gaseous ScCl3(OH2)⁻, doublet, anion of: aquatrichloroscandium | ωB97X-D3(BJ) | largest Cl-Sc-O angle: 146 degrees